crystal	case	functional	remark	log10 of the rate constant from the adsorbed state in s⁻¹ at 250 °C
amorphous SiO2 surface with an OH density of 4.1 nm⁻²	reaction O-[C5H13O2Si]* + HfI4 → O-HfI3* + [C5H13O2Si]I at a full inhibitor layer of trimethoxy(propyl)silane (bound by Si(nPr)(OMe)3 + H* → SiC5H13O2* + CH4O; 2.8 per nm²), less one molecule per cell,, lateral cell area 1.45 nm², under 10 Pa of gas	transition-state theory on HSE06-D3(BJ)//r2SCAN+rVV10	not checked against measurements; one patch of a glass that a learned potential made; the slab has a lower form; with estimated vibrations	-8.3
a-Si3N4 surface bearing 4.3 NH2 groups and 4.3 NH groups per nm²	reaction [C5H9O2]* + HfCp(NMe2)3 → NMe2* + [C5H9O2]Hf(C5H5)(NMe2)2 (HfCp(NMe2)3 = (cyclopentadienyl)tris(dimethylamido)hafnium) at a full inhibitor layer of pivalic acid (bound by tBuCOOH + NH2* → C5H9O2* + NH3; 3.4 per nm²), less one molecule per cell,, lateral cell area 1.16 nm², under 10 Pa of gas	transition-state theory on HSE06-D3(BJ)//r2SCAN+rVV10	not checked against measurements; from a constrained structure, not a true saddle; its edge-sharing tetrahedra may be unusually reactive; one patch of a glass that a learned potential made; the slab has a lower form; with estimated vibrations	-33.9
amorphous HfO2 with 6.7 OH per nm²	reaction O-H* + HfI4 → O-HfI3* + HI at a full inhibitor layer of butylphosphonic acid (bound by BuPO3H2 + OH* → PC4H10O3* + H2O; 3.3 per nm²), 1.19 nm² cell, gas at 10 Pa	transition-state theory on rev-vdW-DF2//r2SCAN+rVV10	not checked against measurements; from a constrained structure, not a true saddle; one patch of a glass that a learned potential made; the true top may be higher; with estimated vibrations	-0.4
Mo (110), bare	reaction tBuCOOH → C5H9O2* + H* (by C-H scission; tBuCOOH = pivalic acid), lateral cell area 1.12 nm², under 10 Pa of gas	transition-state theory on rev-vdW-DF2//r2SCAN+rVV10	this method missed its lab check on sticking probabilities; with estimated vibrations	6.0
bare (100) face of TiN	reaction RuCp2 → C10H9Ru* + H* (by C-H scission, with the H going to the surface's N; RuCp2 = bis(cyclopentadienyl)ruthenium) at a full inhibitor layer of butylphosphonic acid (bound by BuPO3H2 → PC4H10O3* + ½ H2; 5.6 per nm²), less one molecule per cell,, lateral cell area 1.78 nm², under 10 Pa of gas	transition-state theory on optB88-vdW//r2SCAN+rVV10	not checked against measurements; a structure isn't fully relaxed; from a constrained structure, not a true saddle; with estimated vibrations	-35.8
amorphous Al2O3 surface with an OH density of 7.2 nm⁻²	reaction O-H* + Ru(cymene)(chd) → O-Ru(chd)(cymene·H)* (Ru(cymene)(chd) = (1,3-cyclohexadiene)(p-cymene)ruthenium), lateral cell area 1.11 nm², under 10 Pa of gas	transition-state theory on rev-vdW-DF2//r2SCAN+rVV10	this method missed its lab check on sticking probabilities; a lower path may exist; an approximate top, which may be no true saddle; crowded by its periodic images; includes a surface proton's move; one patch of a glass that a learned potential made; the slab has a lower form	-6.7
W (110), bare	reaction [C2H5S]* + Hf(NMe2)4 → NMe2* + [C2H5S]Hf(NMe2)3 (Hf(NMe2)4 = tetrakis(dimethylamido)hafnium) at a full inhibitor layer of diethyl sulfide (bound by Et2S → C2H5S* + C2H5*; 2.7 per nm²), lateral cell area 1.48 nm², under 10 Pa of gas	transition-state theory on optB88-vdW//r2SCAN+rVV10	not checked against measurements; from a constrained structure, not a true saddle; the constraint may raise the top; with estimated vibrations	-10.9
bare Ru(0001)	reaction Ta(NMe2)5 → Ta(NMe2)4* + NMe2* (Ta(NMe2)5 = pentakis(dimethylamido)tantalum) at a full inhibitor layer of acetylacetone (enol) (bound by Hacac → C5H7O2* + ½ H2; 2.5 per nm²), less one molecule per cell,, 1.57 nm² cell, gas at 10 Pa	transition-state theory on optB88-vdW//r2SCAN+rVV10	not checked against measurements; with estimated vibrations	-14.9